DFT results

Q: What does PBE give for ordered Ge0.5Si2.5N4 (Pm, monoclinic) (under uniaxial strain of -1.5% in the [001] direction)?
A: The total energy per atom referenced to zero strain is 2.396 meV per atom and the uniaxial stress (tension positive) is -4.394 GPa.